First-principles data

PBEsol at r²SCAN's lattice run on gallium nitride (GaN), (F_N–F_N) defect complex, charge state +2, C1 symmetry finished: ⟨d(F–Ga)⟩ (2 neighbors, defect F with the smaller minimum F–Ga distance) = 2.051 Å, average F–Ga bond length (2 bonds) for the defect F atom farther from its nearest Ga = 2.093 Å